Simulation summary

| Formula | Case | Theory | Minimum O-Ru distance between adsorbate O and surface Ru [angstrom] | Closest H···O hydrogen-bonding contact from adsorbate O-H to the acceptor O [angstrom] | Largest Δr(C–O) upon adsorption [angstrom] | Largest Δr(O–H) upon adsorption [angstrom] | Largest Δr(C–H) upon adsorption [angstrom] |
|---|---|---|---|---|---|---|---|
| acetic acid adsorbed on Ru(0001), with a quarter layer of O in hcp hollows (2×2) | associative (non-dissociative) adsorption at 0.99 nm⁻² | r2SCAN+rVV10 | 2.13 | 1.59 | -0.052 | 0.038 | 0.008 |